[PBEsol ΔSCF on r2SCAN+rVV10 geometries] clean Rh(111), surface Rh atom (bonded to 9 Rh, and to Cl of the adsorbate; level with the adsorbate-free surface's top heavy atom; one of 5 alike) beside reacted SiMeCl3 (split into CH3Cl2Si (on Rh) and Cl (on Rh)), surface concentration Γ = 1.01 nm⁻² (remark: its lab check passed, but had no case like this; other products may be lower): core-level Rh 3d5/2 binding energy (from the Fermi level, calibrated to one measured line) = 306.86 eV, core-level Rh 3d5/2 binding-energy shift (relative to the substrate's own line) = -0.35 eV